La2InScO6 [R3] | SevenNet-0 (machine-learned potential) | arithmetic mean of the Voigt and Reuss shear moduli: 52.58 GPa | E$_{Hill}$: 136.6 GPa | C$_{11}$: 231.8 GPa | C$_{12}$: 121.1 GPa | C$_{13}$: 69.91 GPa | C$_{33}$: 120.6 GPa
monoclinic Sc$_3$B$_5$As$_7$P [Pm] | PET-OMat-S (machine-learned potential) | arithmetic mean of the Voigt and Reuss shear moduli: 35.90 GPa | E$_{Hill}$: 87.89 GPa | frequency of the highest optical mode at Γ in the computed cell: 679.4 cm-1 | energy relative to the composition-weighted average of Sc$_3$B$_5$As$_8$ and Sc$_3$B$_5$P$_8$ in their Pm forms: 3.079 meV atom⁻¹
rhombohedral PbSi$_2$Ge$_2$C$_5$ [R3m] | PET-OMat-S (machine-learned potential) | arithmetic mean of the Voigt and Reuss shear moduli: 133.2 GPa | E$_{Hill}$: 309.3 GPa | C$_{11}$: 339.9 GPa | C$_{12}$: 67.97 GPa | C$_{13}$: 35.54 GPa | C$_{33}$: 412.2 GPa
CdHgZnTe3 [P3m1] | Stillinger-Weber (force field) | arithmetic mean of the Voigt and Reuss shear moduli: 17.92 GPa | E$_{Hill}$: 47.63 GPa | C$_{11}$: 76.83 GPa | C$_{12}$: 35.69 GPa | C$_{13}$: 30.87 GPa | C$_{33}$: 70.67 GPa
monoclinic Pb$_2$Ge$_2$TeSe$_3$ [Cm] | PET-MAD-S 1.6 (machine-learned potential) | arithmetic mean of the Voigt and Reuss shear moduli: 9.94 GPa | E$_{Hill}$: 25.99 GPa | frequency of the highest optical mode at Γ in the computed cell: 178.5 cm-1 | energy relative to the composition-weighted average of Ge$_4$TeSe$_3$ and Pb$_4$TeSe$_3$ in their R3m forms: -2.726 meV atom⁻¹ | ν$_H$: 0.308 | speed of sound (longitudinal, polycrystalline): 2.350 km s⁻¹
cubic perovskite barium metastannate | MACE-MPA-0 (machine-learned potential) | arithmetic mean of the Voigt and Reuss shear moduli: 83.00 GPa | E$_{Hill}$: 206.1 GPa | C$_{11}$: 246.7 GPa | C$_{12}$: 76.05 GPa | C$_{44}$: 81.51 GPa; vs observed: shear modulus 99.9 GPa (ceramic, 298 K, 95% dense), Young's modulus 244 GPa (ceramic, 298 K, 95% dense)
hexagonal ordered W$_{0.5}$Mo$_{0.5}$N [P6$_3$/mmc] | PET-OMat-S (machine-learned potential) | arithmetic mean of the Voigt and Reuss shear moduli: 200.6 GPa | E$_{Hill}$: 511.2 GPa | C$_{11}$: 617.5 GPa | C$_{12}$: 267.4 GPa | C$_{13}$: 223.9 GPa | C$_{33}$: 739.1 GPa
SiGe3N4O2 [P1] | GGA-PBEsol | arithmetic mean of the Voigt and Reuss shear moduli: 67.01 GPa | E$_{Hill}$: 160.3 GPa | frequency of the highest optical mode at Γ in the computed cell: 974.1 cm-1 | energy relative to the composition-weighted average of Si$_2$N$_2$O and Ge$_2$N$_2$O in their Cmc21 forms: 1.609 meV atom⁻¹ | ν$_H$: 0.196 | speed of sound (longitudinal, polycrystalline): 6.531 km s⁻¹
Fe5CoPt2Ni2 [Pmm2] | PET-OMat-S (machine-learned potential) | arithmetic mean of the Voigt and Reuss shear moduli: 72.33 GPa | E$_{Hill}$: 183.1 GPa
ZrTiGe2O8 [Immm] | MACE-MPA-0 (machine-learned potential) | arithmetic mean of the Voigt and Reuss shear moduli: 101.9 GPa | E$_{Hill}$: 260.0 GPa | energy relative to the composition-weighted average of TiGeO$_4$ and ZrGeO$_4$ in their Cmmm forms: 7.586 meV atom⁻¹
rhombohedral BiSbSeTe$_2$ [R3m] | LDA | arithmetic mean of the Voigt and Reuss shear moduli: 27.75 GPa | E$_{Hill}$: 69.25 GPa | C$_{11}$: 88.83 GPa | C$_{12}$: 25.13 GPa | C$_{13}$: 32.09 GPa | C$_{33}$: 60.05 GPa
ScCu2InO4 [C2/m] | MACE-MPA-0 (machine-learned potential) | arithmetic mean of the Voigt and Reuss shear moduli: 34.55 GPa | E$_{Hill}$: 94.46 GPa | ν$_H$: 0.367 | speed of sound (longitudinal, polycrystalline): 5.574 km s⁻¹ | transverse acoustic velocity v$_T$ in polycrystalline form: 2.554 km s⁻¹ | Θ$_D$ (elastic): 357.7 K
zinc-blende Si$_{0.5}$Ge$_{0.5}$ [F-43m] | LDA | arithmetic mean of the Voigt and Reuss shear moduli: 57.23 GPa | E$_{Hill}$: 140.0 GPa | C$_{11}$: 141.2 GPa | C$_{12}$: 55.96 GPa | C$_{44}$: 69.75 GPa | ν$_H$: 0.223
rhombohedral LaCo$_2$Ge [R-3m] | SevenNet-0 (machine-learned potential) | arithmetic mean of the Voigt and Reuss shear moduli: 33.08 GPa | E$_{Hill}$: 88.50 GPa | C$_{11}$: 175.7 GPa | C$_{12}$: 92.64 GPa | C$_{13}$: 46.89 GPa | C$_{33}$: 123.2 GPa
FePtPdNi [Pmmm] | MACE-MPA-0 (machine-learned potential) | arithmetic mean of the Voigt and Reuss shear moduli: 83.27 GPa | E$_{Hill}$: 218.4 GPa | ν$_H$: 0.312
CsKAgGaF6 [F-43m] | SevenNet-0 (machine-learned potential) | arithmetic mean of the Voigt and Reuss shear moduli: 8.52 GPa | E$_{Hill}$: 24.01 GPa | frequency of the highest optical mode at Γ in the computed cell: 471.2 cm-1 | ν$_H$: 0.409 | speed of sound (longitudinal, polycrystalline): 3.525 km s⁻¹ | transverse acoustic velocity v$_T$ in polycrystalline form: 1.381 km s⁻¹
triclinic Al$_2$Ga$_4$P$_3$As$_3$ [P1] | PET-OMat-S (machine-learned potential) | arithmetic mean of the Voigt and Reuss shear moduli: 42.90 GPa | E$_{Hill}$: 106.5 GPa | frequency of the highest optical mode at Γ in the computed cell: 408.5 cm-1 | ν$_H$: 0.241 | Vickers hardness H$_V$ from an empirical formula: 6.478 GPa | speed of sound (longitudinal, polycrystalline): 5.577 km s⁻¹
orthorhombic Ga$_3$Al$_2$AsSb$_4$ [Imm2] | GGA-PBEsol | arithmetic mean of the Voigt and Reuss shear moduli: 31.79 GPa | E$_{Hill}$: 80.04 GPa | ν$_H$: 0.259 | Vickers hardness H$_V$ from an empirical formula: 4.800 GPa | speed of sound (longitudinal, polycrystalline): 4.431 km s⁻¹
orthorhombic Al$_3$PN$_2$ [Cmc2$_1$] | PET-OMAD-S (machine-learned potential) | arithmetic mean of the Voigt and Reuss shear moduli: 88.87 GPa | E$_{Hill}$: 222.2 GPa
TaNb2P3 [Cc] | GGA-PBEsol | arithmetic mean of the Voigt and Reuss shear moduli: 102.7 GPa | E$_{Hill}$: 264.7 GPa
monoclinic Mg$_2$ZnCd$_3$O$_6$ [Cm] | SevenNet-l3i5 (machine-learned potential) | arithmetic mean of the Voigt and Reuss shear moduli: 29.90 GPa | E$_{Hill}$: 81.93 GPa | frequency of the highest optical mode at Γ in the computed cell: 533.8 cm-1 | energy relative to the composition-weighted average of MgZn$_2$O$_3$ and MgCd$_2$O$_3$ in their Cm forms: -4.056 meV atom⁻¹
trigonal CdSnSb$_2$ [P3m1] | PET-OMat-S (machine-learned potential) | arithmetic mean of the Voigt and Reuss shear moduli: 12.28 GPa | E$_{Hill}$: 33.02 GPa | C$_{11}$: 56.67 GPa | C$_{12}$: 37.27 GPa | C$_{13}$: 17.88 GPa | C$_{33}$: 60.17 GPa
trigonal Hf$_3$CN$_2$ [P-3m1] | PET-OMat-S (machine-learned potential) | arithmetic mean of the Voigt and Reuss shear moduli: 157.4 GPa | E$_{Hill}$: 388.7 GPa | C$_{11}$: 450.0 GPa | C$_{12}$: 133.5 GPa | C$_{13}$: 151.8 GPa | C$_{33}$: 423.1 GPa
Zr2TiNb3 [P-6m2] | PET-OMAD-S (machine-learned potential) | arithmetic mean of the Voigt and Reuss shear moduli: 12.62 GPa | E$_{Hill}$: 36.64 GPa | C$_{11}$: 166.3 GPa | C$_{12}$: 130.7 GPa | C$_{13}$: 79.20 GPa | C$_{33}$: 225.0 GPa
monoclinic Al$_4$AsP$_2$Sb [Cm] | GGA-PBE | arithmetic mean of the Voigt and Reuss shear moduli: 39.54 GPa | E$_{Hill}$: 99.44 GPa | frequency of the highest optical mode at Γ in the computed cell: 414.7 cm-1 | energy relative to the composition-weighted average of Al$_4$As$_3$Sb and Al$_4$P$_3$Sb in their Cm forms: -1.391 meV atom⁻¹
cubic ordered Cd$_{0.75}$Hg$_{0.25}$Te [P-43m] | r²SCAN | arithmetic mean of the Voigt and Reuss shear moduli: 14.01 GPa | E$_{Hill}$: 37.65 GPa | energy relative to the composition-weighted average of HgTe and CdTe in their F-43m forms: 3.432 meV atom⁻¹ | ν$_H$: 0.344 | speed of sound (longitudinal, polycrystalline): 3.092 km s⁻¹ | transverse acoustic velocity v$_T$ in polycrystalline form: 1.508 km s⁻¹
Al4AsPSb2 [Pm] | PET-OMAD-S+D3(BJ) (machine-learned potential) | arithmetic mean of the Voigt and Reuss shear moduli: 32.37 GPa | E$_{Hill}$: 83.41 GPa | frequency of the highest optical mode at Γ in the computed cell: 415.7 cm-1 | energy relative to the composition-weighted average of Al$_2$AsSb and Al$_2$PSb in their Pmn21 forms: 1.181 meV atom⁻¹ | ν$_H$: 0.288 | Vickers hardness H$_V$ from an empirical formula: 4.888 GPa
monoclinic Ga$_4$SnO$_8$ [C2/m] | GFN1-xTB (tight binding) | arithmetic mean of the Voigt and Reuss shear moduli: 41.34 GPa | E$_{Hill}$: 110.0 GPa | ν$_H$: 0.330
monoclinic GaAl$_5$PSb$_5$ [Pm] | PET-OMat-S (machine-learned potential) | arithmetic mean of the Voigt and Reuss shear moduli: 29.77 GPa | E$_{Hill}$: 74.87 GPa | frequency of the highest optical mode at Γ in the computed cell: 383.1 cm-1
PbCdTe2 [R-3m] | PET-OMAD-S (machine-learned potential) | arithmetic mean of the Voigt and Reuss shear moduli: 19.33 GPa | E$_{Hill}$: 50.81 GPa | C$_{11}$: 70.12 GPa | C$_{12}$: 32.37 GPa | C$_{13}$: 35.11 GPa | C$_{33}$: 64.95 GPa
monoclinic Sn$_2$GeSiO$_8$ [C2] | MACE-MPA-0 (machine-learned potential) | arithmetic mean of the Voigt and Reuss shear moduli: 18.41 GPa | E$_{Hill}$: 40.69 GPa | ν$_H$: 0.105 | speed of sound (longitudinal, polycrystalline): 3.430 km s⁻¹ | transverse acoustic velocity v$_T$ in polycrystalline form: 2.278 km s⁻¹ | Θ$_D$ (elastic): 282.1 K
monoclinic SnGeSi$_{10}$ [Pm] | GGA-PBEsol | arithmetic mean of the Voigt and Reuss shear moduli: 55.04 GPa | E$_{Hill}$: 135.9 GPa | frequency of the highest optical mode at Γ in the computed cell: 498.6 cm-1 | energy relative to the composition-weighted average of GeSi$_5$ and SnSi$_5$ in their P2/m forms: -0.033 meV atom⁻¹ | ν$_H$: 0.234 | Vickers hardness H$_V$ from an empirical formula: 8.311 GPa